SnGeSe3S, two-dimensional (2D) nanosheet / GGA-PBE (remark: doubtful: it includes the strain energy of another functional's geometry) / mixing energy relative to isostructural SnGeSe4 and SnGeS4 sheets: 0.730 meV atom⁻¹